DFT results

Crystal  System  Theory  Remark  Energy relative to rutile [meV per formula unit]
Bi/Ta co-substituted anatase TiO2 with 1 Bi and 1 Ta on the Ti sublattice per 16 f.u.  relaxed to zero stress, lowest-energy configuration sampled  r²SCAN+rVV10  this method missed its lab check; the rutile cell can't hold a distortion that may lower it; these methods wrongly put other TiO2 phases below rutile  20.2
anatase TiO2 with 1 La for Ti and 1 P for Ti in 16 formula units  lowest arrangement found, stress-free  HSE06 on r²SCAN+rVV10 geometries  the same calculation in r2SCAN+rVV10 missed its lab check; the rutile cell is partly reconstructed; the rutile cell can't hold a distortion that may lower it; these methods wrongly put other TiO2 phases below rutile  -90.5
16-formula-unit anatase TiO2 cell containing 1 P_Ti and 1 N_O  relaxed to zero stress, lowest-energy configuration sampled  r²SCAN+rVV10  this method missed its lab check; the rutile cell is partly reconstructed; the rutile cell can't hold a distortion that may lower it; these methods wrongly put other TiO2 phases below rutile  -11.4
Ti-site co-substituted α-PbO2-type TiO2 (4 Zn + 8 Sb, 12-f.u. cell)  relaxed to zero stress, lowest-energy configuration sampled  GGA-PBEsol  the same calculation in r2SCAN+rVV10 missed its lab check; these methods wrongly put other TiO2 phases below rutile; the α-PbO2-type cell's phonons weren't tested  148.7
Zn/Ta co-substituted anatase TiO2 with 1 Zn and 2 Ta on the Ti sublattice per 16 f.u.  relaxed to zero stress, lowest-energy configuration sampled  GGA-PBEsol  the same calculation in r2SCAN+rVV10 missed its lab check; the rutile cell can't hold a distortion that may lower it; these methods wrongly put other TiO2 phases below rutile  -42.7